Calculated properties

Compound	Symmetry	experiment	Theory	Result
Heusler SnZrRh₂	-	-	r2SCAN	volumetric mass density 10.12 g/cm³; energy above the lowest-energy combination of other phases 46 meV/atom; cohesive energy of the solid 5.75 eV/atom; DOS(E_F) 0.82 per eV per atom
Zn₄La	I4/mmm	-	PBE	volumetric mass density 6.69 g/cm³; cohesive energy of the solid 2.06 eV/atom; DOS(E_F) 0.74 per eV per atom
Rh₇La₄B₄	Cm	-	PBE	volumetric mass density 8.27 g/cm³; energy above the lowest-energy combination of other phases 141 meV/atom; cohesive energy of the solid 6.02 eV/atom; DOS(E_F) 0.46 per eV per atom
Sc₂(SO₄)₃ (scandium sulfate)	R32	Sc2(SO4)3 (rhombohedral, R-3): density = 2.56 g/cm³ (powder, X-ray)	PBE	volumetric mass density 2.40 g/cm³; energy above the lowest-energy combination of other phases 42 meV/atom; cohesive energy of the solid 5.25 eV/atom
Mn₅GeO₈	Imm2	-	r2SCAN	volumetric mass density 5.10 g/cm³; energy above the lowest-energy combination of other phases 80 meV/atom; cohesive energy of the solid 4.97 eV/atom; DOS(E_F) 0.28 per eV per atom
YbBrF	P4/nmm	-	r²SCAN+D4	volumetric mass density 7.57 g/cm³; energy above the lowest-energy combination of other phases -57 meV/atom
Cu₃LuO₄	Pm3̄n	-	r2SCAN	volumetric mass density 8.32 g/cm³; energy above the lowest-energy combination of other phases 99 meV/atom; cohesive energy of the solid 5.00 eV/atom; DOS(E_F) 0.34 per eV per atom
Li₂CsCl₃	P4̄m2	-	r²SCAN+rVV10	volumetric mass density 2.84 g/cm³; energy above the lowest-energy combination of other phases 32 meV/atom; cohesive energy of the solid 3.49 eV/atom
arsenolite (arsenic trioxide)	Fd3̄m	density = 3.865 g/cm³ (arsenolite, X-ray density), cohesive energy = 4.1007 eV per atom (arsenolite, 0 K)	r²SCAN+rVV10	volumetric mass density 4.03 g/cm³; energy above the lowest-energy combination of other phases 8 meV/atom; cohesive energy of the solid 4.22 eV/atom
RhCaSi	P4/nmm	-	r2SCAN	volumetric mass density 4.84 g/cm³; energy above the lowest-energy combination of other phases -7 meV/atom; cohesive energy of the solid 4.95 eV/atom; DOS(E_F) 0.44 per eV per atom
FeGeF₈	C2/m	-	r²SCAN+U	volumetric mass density 3.48 g/cm³
HfZn₂Ca₂N₄	C2/m	-	r2SCAN	volumetric mass density 6.00 g/cm³; energy above the lowest-energy combination of other phases 201 meV/atom; cohesive energy of the solid 4.54 eV/atom